DFT results

Crystal, Space group, Method, Remark, E_f [eV atom⁻¹]
RbCuCl3, I4/mmm, DFT (LDA), doubtful: it includes the strain energy of another functional's geometry, -1.4